Within r2SCAN meta-GGA, the Ni-doped Σ3 (111)[11̄0] coherent twin grain boundary of fcc Al (substitutional (Al replaced), solute loading 2.89 atoms per nm²) (remark: the solute's site lies off the boundary plane) is found to have a d_min(Ni-Al) of 2.69 Å and an increase in normal expansion over the pure, solute-free grain boundary of -0.08 Å.